TlSeO$_3$F (P2$_1$/m); DFT (PBEsol); formation energy from the elements: -1.02 eV atom⁻¹
ThOHBr (R-3m); SevenNet-0+D3(BJ) (machine-learned potential); formation energy from the elements: -2.37 eV atom⁻¹